First-principles data

According to DFT-HSE06, Ca on Hf's site next to Sn on Hf's site in monoclinic HfO2 (space group P21/c) (charge -1, spin 1/2, about C1 symmetry, nucleus: O with 3 Hf at 2.05 to 2.13 Å, 4.93 Å from the atom with the most spin) (remark: this charge is never the stable one) has a ¹⁷O isotropic hyperfine coupling constant of -3.12 MHz, an anisotropic ¹⁷O hyperfine coupling constant b (A∥ = a + 2b) of -2.92 MHz, a Voronoi atomic spin population ρ of 0.016 electrons and a p-orbital spin population in the atom's PAW sphere of 0.014 electrons.

At the r²SCAN on HSE06 geometries level, the La_Al–O_i complex in sapphire (aluminum(III) oxide) (charge +1, spin 1/2, about C1 symmetry, nucleus: O with 3 Al at 1.84 to 1.95 Å and 1 La at 2.52 Å, 3.34 Å from the atom with the most spin) (remark: in a test radical the isotropic part was over 25% off the all-electron value) shows a ¹⁷O isotropic hyperfine coupling constant of -18.4 MHz and an anisotropic ¹⁷O hyperfine coupling constant b (A∥ = a + 2b) of -12.1 MHz.

According to DD-PBE0 on HSE06 geometries, Cr_Hf in hafnium zirconate (HfZrO4) (space group Pc) (polar orthorhombic phase, Hf and Zr in alternate (001) planes, charge 0, spin 1, about C1 symmetry, nucleus: O with 1 Cr at 1.96 Å, 1 Hf at 2.03 Å and 1 Zr at 2.15 Å, 1.96 Å from the atom with the most spin) has a ¹⁷O isotropic hyperfine coupling constant of 2.06 MHz, an anisotropic ¹⁷O hyperfine coupling constant b (A∥ = a + 2b) of 2.57 MHz, a C_Q(¹⁷O) of -3.28 MHz and a Voronoi atomic spin population ρ of 0.015 electrons.

According to r²SCAN on HSE06 geometries, Ge on Zr's site next to Si on Zr's site in monoclinic ZrO2 (space group P21/c) (charge -1, spin 1/2, about C1 symmetry, nucleus: O with 1 Ge at 1.85 Å and 2 Zr at 2.07 to 2.17 Å, 1.85 Å from the atom with the most spin) (remark: this charge is never the stable one; in a test radical the isotropic part was over 25% off the all-electron value) has a ¹⁷O isotropic hyperfine coupling constant of -53.6 MHz and an anisotropic ¹⁷O hyperfine coupling constant b (A∥ = a + 2b) of -14.6 MHz.